First-principles data

At the HSE06+D3(BJ) level, antimony on the tellurium site (site 1 of 3) in W2Mo2S5Te3 (space group Pm) (1/6 substitution) shows a calculated maximum bandgap in the neighbourhood of the Fermi energy of 0.563 eV and a calculated electronic gap between occupied and empty levels of 0.000 eV.

In experiments on undoped SnS2 (CdI2 type, P-3m1), the band gap is 2.21 eV (indirect, optical absorption). At the DD-RSH-CAM level, Si substituting for Sn in SnS2 (space group Fd-3m) (25% Si) shows a calculated maximum bandgap in the neighbourhood of the Fermi energy of 2.144 eV and a calculated electronic gap between occupied and empty levels of 2.144 eV.

At the TPSSh level, the neutral oxygen interstitial in In2GaBAs4 (space group Pmm2) (cell size N_atoms = 32) shows a calculated maximum bandgap in the neighbourhood of the Fermi energy of 0.836 eV and a calculated electronic gap between occupied and empty levels of 0.836 eV.

At the MS-PBEl level, RbZn4P3 (space group R-3m) shows a calculated maximum bandgap in the neighbourhood of the Fermi energy of 0.573 eV and a calculated electronic gap between occupied and empty levels of 0.573 eV.

According to HSE12, a neutral manganese antisite on the sulfur site in MnS2O6F2 (space group P-3) (cell size N_atoms = 33) has a calculated maximum bandgap in the neighbourhood of the Fermi energy of 1.586 eV, a calculated electronic gap between occupied and empty levels of 0.869 eV, a net spin magnetisation per cell of 16 Bohr magnetons and a maximum site-projected spin moment of 4.453 Bohr magnetons.

When undoped Ti2O3 (corundum, R-3c) is measured, the band gap is 0.2 eV (approximate, semiconducting phase below 390 K). At the HSE06 level, hafnium on the titanium site (site 2 of 2) in Th2S3-type Ti2O3 (4.17% Hf-doped) shows a calculated maximum bandgap in the neighbourhood of the Fermi energy of 0.789 eV and a calculated electronic gap between occupied and empty levels of 0.789 eV.

At the PBEsol level, a neutral selenium monovacancy (site 4 of 7) in Cd6Zn2SSe7 (space group P3m1) (cell size N_atoms = 48) shows a calculated maximum bandgap in the neighbourhood of the Fermi energy of 0.804 eV and a calculated electronic gap between occupied and empty levels of 0.804 eV.

According to r2SCAN0, ZrNbNO3 (space group P21) has a calculated maximum bandgap in the neighbourhood of the Fermi energy of 4.771 eV and a calculated electronic gap between occupied and empty levels of 4.771 eV.